GW (G0W0@r2SCAN) run on AlVO4 (Cmcm) finished: calculated minimum direct energy gap = 5.489 eV